DFT results

r2SCAN+rVV10 predicts that Cs<sub>3</sub>Dy<sub>3</sub>HfS<sub>8</sub> (R-3m, no. 166) has an in-plane (ab) electron effective mass of 0.48 m0 and an electron effective mass along [001] of 0.81 m0.